Computed values

Q: What does DFT (r2SCAN) give for the Σ13 (510)[001] symmetric tilt grain boundary in rock-salt MgO (remark: not checked against measurements)?
A: The γGB is 1.696 J/m2 and the volume expansion per unit grain boundary area is 1.26 Å.

Q: What does r2SCAN+rVV10 give for adsorbed TaCl5 on Si(111):CH3 with every surface Si site bearing one CH3 (coverage 0.87 per nm², intact) (remark: the gap nearly closes, so it's sensitive to the cell and method)?
A: The shortest nonbonded Ta···C distance between adsorbate Ta and surface C is 3.65 Å and the largest change in Ta-Cl bond length on adsorption is 0.041 Å.

Q: What does rev-vdW-DF2 give for the F-transfer step from adsorbed Al(CH3)F2 to the W(110) surface, Al(CH3)F2* → Al(CH3)F* + F*?
A: The transition-state Al–F bond length for the bond being broken is 3.01 Å, the imaginary frequency of the transition state (magnitude, rigid slab) is 53 cm-1, the net charge on the adsorbate at the saddle point (Bader partitioning) is -0.37 e and the zero-point energy correction to the forward activation energy is -0.02 eV.

Task: estimate the LAK with a full core hole on r2SCAN geometries result for the O atom (of those within 4 Å) whose 1s level changes most at an O vacancy (charge 0) in amorphous form of InGaZnO4 (remark: such values missed their lab check; a learned potential made the glass; some sites may ionize in a larger cell; some sites include a lasting rearrangement of the glass).
Answer: centroid of the O K-edge X-ray absorption spectrum from 528 to 548 eV, broadened by 1 eV, aligned to the experimental peak of ZnO and averaged over the 3 O sites coordinated by 2 Ga and 1 Zn 538.70 eV, centroid of the O K-edge X-ray absorption spectrum from 528 to 548 eV, broadened by 1 eV, aligned to the experimental peak of ZnO and averaged over the 6 O sites coordinated by 1 Ga and 2 Zn 538.59 eV, centroid of the O K-edge X-ray absorption spectrum from 528 to 548 eV, broadened by 1 eV, aligned to the experimental peak of ZnO and averaged over the 6 O sites coordinated by 2 In and 1 Ga 538.55 eV, center of gravity of the O K-edge absorption from 528 to 548 eV (mean of the 8 sites coordinated to 2 In, 1 Ga and 1 Zn, with 1 eV broadening, energy scale calibrated to the measured ZnO peak) 538.51 eV, centroid of the O K-edge X-ray absorption spectrum from 528 to 548 eV, broadened by 1 eV, aligned to the experimental peak of ZnO and averaged over the 3 O sites coordinated by 2 In and 2 Zn 538.60 eV and centroid of the O K-edge X-ray absorption spectrum from 528 to 548 eV, broadened by 1 eV, aligned to the experimental peak of ZnO and averaged over the 3 O sites coordinated by 3 In and 1 Ga 538.36 eV

Q: What does DD-PBE0 on r2SCAN geometries give for one Rh interstitial in FSG (SiOF) with 7% F (charge +3, Fermi level at mid-gap, mean over cells' lowest sites) (remark: not checked against measurements; the glass is a bond-switching model)?
A: The dissolution energy with respect to a free Rh atom is 5.61 eV.

Q: What does DFT (LDA) give for rutile-type TiO2 ((101) film clamped to the lattice of RuO2, space group P21/c, the ideal rutile cell's axes) (remark: the same calculation in PBEsol on the r2SCAN+rVV10 structure missed its lab check)?
A: The ε∞,aa is 7.65, the optical dielectric constant along the b axis is 7.40 and the high-frequency dielectric constant along c is 8.80.

Task: estimate the r2SCAN+rVV10 on rev-vdW-DF2 geometries result for an ordered monolayer of the amine C6H7N (R-NH2 → RNH2*, R = phenyl) on bare monoclinic HfO2(001) (2.53 molecules per nm², 2 per cell) (remark: not checked against measurements; includes a rearrangement of the surface).
Answer: per-molecule reaction energy ΔEr (from the uncoated surface and gaseous reactant, ΔEr < 0 favorable) -1.99 eV

Task: estimate the rev-vdW-DF2 result for a single Mo atom adsorbed on suspended single-layer black phosphorus.
Answer: preferred charge state when the Fermi level lies at the middle of the band gap 0.00 e

Task: estimate the RPA+rSE@PBEsol//r2SCAN+rVV10 result for acetylacetone (enol) adsorbed on Si0.5Ge0.5(100)-(2×1), with one H on each dimer atom (coverage 0.82 per nm², intact) (remark: not checked against measurements; one random arrangement of the alloy; at best metastable, as a reacted form is lower in r2SCAN+rVV10).
Answer: adsorbate binding energy Eb (more negative = stronger binding) -0.49 eV

Task: estimate the DFT (PBEsol) result for intermetallic Ba3Pt4Al4 (Cmcm) (r2SCAN structure, axes b < a < c).
Answer: ballistic conductance per unit area across the (001) plane 0.295 ×10¹⁵ S/m², ballistic conductance per unit area across the (100) plane 0.276 ×10¹⁵ S/m², ballistic conductance per unit area across the (010) plane 0.218 ×10¹⁵ S/m², ballistic conductance per unit area across the (110) plane 0.250 ×10¹⁵ S/m², ballistic conductance per unit area across the (101) plane 0.290 ×10¹⁵ S/m² and ballistic conductance per unit area across the (011) plane 0.258 ×10¹⁵ S/m²

Task: estimate the r2SCAN+rVV10 result for perovskite BaTiO3 with 5 Ca for Ba in 8 formula units (one quasi-random cell, stress-free, space group Pmm2) (remark: not checked against measurements).
Answer: Ca effective coordination number 8.7, maximum deviation of calcium from its ideal crystallographic position 0.56 Å, average bond length dav of Ti 1.931 Å, minimum first-shell bond length R_min of Ti 1.805 Å, Ti effective coordination number 5.3 and maximum deviation of titanium from its ideal crystallographic position 0.25 Å

Q: What does harmonic transition-state theory on optB88-vdW//rev-vdW-DF2 give for SiN(CH3)2(ads) + H(ads) → HN(CH3)2(ads) + Si(ads) on Si-terminated Mo5Si3(110) (remark: the same calculation in rev-vdW-DF2 missed its lab check on barriers; the saddle is only one stage's, and another may be higher; DFT didn't follow the whole path)?
A: The log10 of the forward rate constant in site⁻¹ s⁻¹ at 200 °C and unit coverages is -9.6, the log10 of the forward rate constant in site⁻¹ s⁻¹ at 300 °C and unit coverages is -5.8, the log10 of the forward rate constant in site⁻¹ s⁻¹ at 400 °C and unit coverages is -3.0 and the log10 of the backward rate constant in site⁻¹ s⁻¹ at 300 °C and unit coverages is 3.8.